{"formula": "surface reaction CH3C(C)C(CH3)CHO* + O* ⟶ CH3C(C)C(CH3)CO* + OH* on the Ru(10-15) slab", "xc": "RPBE//rev-vdW-DF2", "E_act vs. separately adsorbed reactants [eV]": 2.11}